DFT results

With r²SCAN+U, we obtain for Bi2VO5 (I4mm) a net moment of 0.00 μB per atom.
With r2SCAN, we obtain for Li2PdO3 (C2/m) a net moment of 0.00 μB per atom.
Calculations on Cs2OsO2Cl4 (C2/m) with PBE yield a net moment of 0.00 μB per atom.
With optB86b-vdW, we obtain for SrIBr (Pnma) a net moment of 0.00 μB per atom.